DFT results

| formula | space group | case | method | formation energy E_f [eV] |
|---|---|---|---|---|
| CdIn₂GeO₆ | R3, no. 146 | neutral Ne interstitial (Neᵢ), supercell size: 40 atoms, reference: pure elements | PBEsol | 2.26 |